Calculated properties

Q: What does PBEsol on HSE06 geometries give for interstitial C (charge -2; 6.6 Å into the 4H-SiC from the interface at the Si face (0001) of 4H-SiC; nearest its centre are C at 0.0 Å, C at 1.5 Å and Si at 1.8 Å) in a stack of SiO2/4H-SiC (polar faces) (remark: atoms' shifts narrowly missed their lab check; one small model of the interface)?
A: The defect-induced Si 2p core-level binding-energy shift without final-state effects, for an individual atom 3.0 Å from the defect centre is -1.11 eV, the defect-induced ΔEB(C 1s) (initial state, one atom 3.1 Å from the defect center, 3rd highest of 3 distinct values there) is -0.68 eV, the initial-state C 1s core-level shift (CLS) in binding energy due to the defect for a single atom at 3.1 Å from its centre (2nd highest in value of 3 inequivalent sites there) is -0.61 eV, the initial-state C 1s binding-energy shift caused by the defect (mean over 2 atoms 3.1 Å from the defect's centre, the highest in value of 3 sorts there) is -0.52 eV, the average initial-state Si 2p BE shift due to the defect for 2 atoms 3.1 Å from its center is -0.57 eV and the defect-induced C 1s core-level binding-energy shift without final-state effects, for an individual atom 3.2 Å from the defect centre is -1.02 eV.

Task: estimate the PBEsol on HSE06 geometries result for a Si dangling bond (backed by three N) (charge 0; spin moment 1 μB; 5.1 Å into the amorphous Si3N4 from the interface at the N face (000-1) of GaN; nearest its centre are Si at 0.0 Å, N at 1.7 Å and N at 1.7 Å) in a stack of Si3N4 on the polar faces of GaN (remark: atoms' shifts narrowly missed their lab check; one small model of the interface).
Answer: defect-induced Si 2p core-level binding-energy shift without final-state effects, for an individual atom 3.6 Å from the defect centre -0.01 eV